## Ce2MgGe2 in P4/mbm
r²SCAN results
d_NN(Ge–Ge): 2.54 Å
nearest-neighbour bond length d(Mg–Ge): 2.99 Å
nearest-neighbour bond length d(Ce–Ge): 3.08 Å

## tetragonal Rb4MgH6 in P4/mnc, #128
r²SCAN results
nearest-neighbour bond length d(Mg–H): 1.96 Å
nearest-neighbour bond length d(Rb–H): 2.88 Å